Simulation summary

## a-InGaZnO₄ at a low density of 4.75 g/cm³, In atom (bonded to 5 O at 2.10 to 2.14 Å), defect-free, melt-quenched sample 2
r2SCAN results
remark: such values missed their lab check, which had only other elements; a learned potential made the glass
quadrupole coupling C_Q of ¹¹⁵In: 171 MHz
field-gradient asymmetry η: 0.85